Simulation summary

## IrMoO5 [Amm2], (010) surface, 5.9 Å film
r2SCAN results
density of states within about 0.2 eV of the Fermi level: 0.370 states/eV per atom

## GdPt3 [Pm-3m, #221], (111) slab, 7.1 Å slab
PBEsol results
density of states within about 0.2 eV of the Fermi level: 0.912 states/eV per atom
spin polarisation near the Fermi level: 1.03 %
largest spin moment on one atom: 6.933 μB